Calculated properties

| Formula | Space group | Case | lab value | Method | Remark | Calculated smallest valence-to-conduction band gap at the same k-point [eV] |
|---|---|---|---|---|---|---|
| tetragonal BiAlSr$_2$O$_6$ | I4/m, no. 87 | (100) slab, film 5.6 angstroms in thickness | - | r2SCAN | - | 1.357 |
| tetragonal GaIn$_4$P$_4$As | I$\bar{4}$m2, no. 119 | (100) slab, film 4.1 angstroms in thickness | - | HSE06 | - | 2.001 |
| HgZn4S3Te2 | R3m | - | - | OFR2 | - | 0.197 |
| trigonal ScSiTe$_3$ | P$\bar{3}$1m, no. 162 | two-dimensional (2D) nanosheet, thickness 1 layer | - | N12 | - | 0.924 |
| orthorhombic Bi$_2$ZnCaBa | Cmc2$_1$, no. 36 | - | - | r2SCAN | - | 0.418 |
| monoclinic ordered InCl$_{0.6}$I$_{0.4}$ | C2/m, no. 12 | (100) slab, film 12.7 angstroms in thickness | - | HSE06 | - | 2.534 |
| orthorhombic mercuric sulfide (HgS) | Pmn2$_1$, no. 31 | (100) slab, film 9.6 angstroms in thickness | bulk HgS (P3121): band gap = 2.0 eV (red form) | HSE06 | - | 1.012 |
| orthorhombic Sn$_2$MgSb$_2$ | Cmc2$_1$, no. 36 | (110) slab, film 9.1 angstroms in thickness | - | LDA | doubtful: the gap is so narrow that the bands may be crossed or inverted | 0.168 |